DFT results

PBEsol gives wurtzite GaN alloyed with Zn and Mo at 6.25% and 2.08% of the cation sites, respectively (stress-free, one quasi-random Ga44Zn3MoN48 cell, uniform polarization reversal through the layered hexagonal structure) (remark: not checked against measurements) a switching barrier of 407.4 meV per formula unit, an energy of the reversed state relative to the start, with the dopants left in place of -3.4 meV per formula unit and a spontaneous polarization (half the charge switched along c) of 133.0 μC/cm².
LAK on r2SCAN geometries gives an O atom (bonded to 3 In and 1 Zn; 3.25 Å from the defect) at an O vacancy holding one H (charge +1; as H on metal; the missing O was bonded to 3 In and 1 Zn; nearest metals In at 1.9 Å, In at 2.5 Å, In at 2.5 Å, Zn at 2.6 Å and In at 3.3 Å) in amorphous In-Ga-Zn oxide (In:Ga:Zn = 5:1:3) (remark: such values missed their lab check; a learned potential made the glass; includes a lasting rearrangement of the glass; the sign means little, as η is near 1) a quadrupole coupling C_Q of ¹⁷O of -1.90 MHz.
r²SCAN predicts that an O atom (bonded to 3 Ga; 3.37 Å from the defect) at an O vacancy holding two H (charge 0; as two H on metals; the missing O was bonded to 3 In; nearest metals In at 2.1 Å, In at 2.1 Å, In at 2.1 Å, Ga at 3.2 Å and Zn at 3.7 Å) in amorphous In-Ga-Zn-O (In:Ga:Zn = 1:2:1) (remark: such values missed their lab check; a learned potential made the glass) has a quadrupole coupling C_Q of ¹⁷O of 5.10 MHz and a field-gradient asymmetry η of 0.23.
r2SCAN-D4/SMD//B3LYP-D4 gives Si–N bond cleavage by aqueous OH⁻ in the silicon nitride cluster model Si(NH2)F2-NHSiH3 (3 further explicit waters, etchant at 1 mol/L, associative path) (remark: this method missed its lab check) a Gibbs energy of the reactant complex relative to the separated reactants (25 °C) of 23.3 kJ/mol, a Gibbs energy of the first transition state relative to the separated reactants (Si-O forms and H transfer, 25 °C) of 39.6 kJ/mol, a Gibbs energy of the first intermediate relative to the separated reactants (adduct, 25 °C) of -44.2 kJ/mol, a Gibbs energy of the second transition state relative to the separated reactants (H transfer, 25 °C) of -1.6 kJ/mol, a Gibbs energy of the second intermediate relative to the separated reactants (adduct, 25 °C) of -0.9 kJ/mol and a Gibbs energy of the third transition state relative to the separated reactants (Si-N breaks and H transfer, 25 °C) of -0.5 kJ/mol.
dielectric-dependent r2SCAN hybrid on r2SCAN geometries gives the Lomer dislocation in Si [#227] (Burgers vector 1/2⟨110⟩, line along ⟨110⟩, glide plane (001), core structure: 5/7 ring, dipole array with cores 19 Å apart) (remark: not checked against measurements; the crystal between the cell's cores is strongly sheared) a line energy (core and elastic parts) of 1.186 eV/Å.
r²SCAN gives an O atom (bonded to 1 In, 1 Ga and 1 Zn; to 1 In and 2 Ga without the defect; 3.10 Å from the defect) at an O vacancy holding two H (charge +2; as one H on metal and a hydroxyl; the missing O was bonded to 2 Ga and 1 Zn; nearest metals Ga at 1.7 Å, Ga at 1.9 Å, In at 4.0 Å, Ga at 4.0 Å and Zn at 4.2 Å) in a-InGaZnO4 (low density, 5.24 g/cc) (remark: not checked against measurements; a learned potential made the glass; without the cell's charged background, about 0.2 eV higher per unit of positive charge; with the core hole its sign may differ) an initial-state O 1s binding-energy shift (relative to its element's mean in the defect-free film) of -0.28 eV and an initial-state O 1s binding-energy shift (relative to the same atom without the defect) of -0.30 eV.
transition-state theory on r2SCAN+rVV10 gives a single Cu adatom on monolayer MoS2 under 1.5% of biaxial tension (remark: this method missed its lab check on barriers) a rate per path of hopping in the easiest direction (25 °C) of 3.4e+06 s⁻¹, a rate per path of hopping in the easiest direction (100 °C) of 5.7e+07 s⁻¹, a rate per path of hopping in the easiest direction (250 °C) of 1.5e+09 s⁻¹ and a rate per path of hopping in the easiest direction (400 °C) of 8.7e+09 s⁻¹.
HSE06-D3(BJ)//r2SCAN+rVV10 predicts that the reaction [C4H9S]* + Ru(EtCp)2 → EtCp* + [C4H9S]Ru(EtCp) (Ru(EtCp)2 = bis(ethylcyclopentadienyl)ruthenium) at a full inhibitor layer of butanethiol (bound by BuSH + OH* → C4H9S* + H2O; 3.1 per nm²) on amorphous Ta2O5 with 4.7 OH per nm² (1.27 nm² cell) (remark: not checked against measurements; one patch of a glass that a learned potential made; the separated products may be too high; the slab has a lower form) has a reaction energy (from the separated reactants to the separated products) of 1.69 eV.
r²SCAN predicts that wurtzite GaN with Ge on 6.25% of the cation sites and compensating vacancies on 2.08% of the cation sites (stress-free, one quasi-random Ga44Ge3N48 cell) (remark: the same calculation in r2SCAN+rVV10 missed its lab check) has an optical permittivity perpendicular to c of 5.40 and an optical permittivity along c of 5.54.
HSE06 ΔSCF on r2SCAN+rVV10 geometries predicts that a surface Hf atom (bonded to 6 O, and to N of the adsorbate; 1.8 Å below the adsorbate-free surface's top heavy atom) beside intact adsorbed N2H4 on hydroxylated (-111) face of monoclinic-phase HfO2 bearing 2.3 terminal and 2.3 bridging OH groups per square nanometer (coverage 0.76 per nm²) (remark: its lab check passed, but had no case like this; less sure for a transition metal in a compound) has a core-level Hf 4f7/2 binding-energy shift (relative to the substrate's own line) of 0.07 eV.
r²SCAN predicts that Nb4AlC3 [P63/mmc] (r2SCAN structure) has a mean Fermi velocity of 4.29 ×10⁵ m/s.
B2GP-PLYP-D3(BJ)//ωB97X-D3(BJ) gives F-atom loss on electron ionization of gaseous SiF2(NH2) (products: SiF(NH2)⁺ + F + 2 e⁻) (remark: not checked against measurements) a thermochemical threshold energy at 0 K of 13.76 eV.